Calculated properties

HISS run on wurtzite magnesium sulfide (P63mc) (remark: doubtful: it includes the strain energy of another functional's geometry) finished: energy relative to the zinc blende structure = -9.67 meV/atom
DFT-LDA run on cobalt mononitride (CoN) (P-6m2) (remark: doubtful: it includes the strain energy of another functional's geometry) finished: energy relative to the zinc blende structure = 448.6 meV/atom